{"compound": "ordered PbCdS1.5Te0.5", "space_group": "Pm, monoclinic", "system": "+4.5% axial strain along [010] at fixed cross-section", "method": "HSE06 hybrid DFT", "computed smallest direct gap [eV]": 2.144, "energy relative to the unstrained cell [meV/atom]": 9.772, "uniaxial stress, positive in tension [GPa]": 2.233}
{"compound": "ZnAlAsSe", "space_group": "R3m, rhombohedral", "system": "(0001) in-plane biaxial strain of -1%", "method": "B3LYP", "computed smallest direct gap [eV]": 2.824}
{"compound": "SbNO", "space_group": "Cc, monoclinic", "system": "(001) in-plane biaxial strain of +0.5%", "method": "DD-r2SCANH", "computed smallest direct gap [eV]": 4.102}
{"compound": "2H-YCuO2", "system": "(0001) in-plane biaxial strain of +1%", "method": "TM", "computed smallest direct gap [eV]": 2.680}
{"compound": "SrCaMgAsSb", "space_group": "Cmc21", "method": "DD-RSH-CAM", "computed smallest direct gap [eV]": 1.799}
{"compound": "MgZn2As2", "space_group": "P-3m1, trigonal", "system": "at the lattice parameters of MgZn2P2", "method": "evGW0@r2SCAN", "computed smallest direct gap [eV]": 1.999}
{"compound": "SrLa2Te2F4", "space_group": "I4/mmm", "method": "r2SCAN meta-GGA", "computed smallest direct gap [eV]": 1.184}
{"compound": "In2O3", "space_group": "Pbcn", "system": "-0.75% uniaxial strain along [010]", "method": "DFT (PBEsol)", "computed smallest direct gap [eV]": 0.951, "experiment": "In2O3 (Ia-3): optical gap 3.75 eV (undoped)"}
{"compound": "PbLa2TiO6", "space_group": "R-3", "method": "evGW0@r2SCAN", "computed smallest direct gap [eV]": 3.346}
{"compound": "SiSe2", "space_group": "I-42d", "method": "MS1", "computed smallest direct gap [eV]": 2.974}
{"compound": "RbAg3Te2", "space_group": "P-3m1, trigonal", "method": "HSE06 hybrid DFT", "computed smallest direct gap [eV]": 2.919}
{"compound": "CdBeZn2S4", "space_group": "P3m1, trigonal", "system": "+2.25% [1-100]/[0001] shear strain", "method": "HSE06 hybrid DFT", "computed smallest direct gap [eV]": 2.942}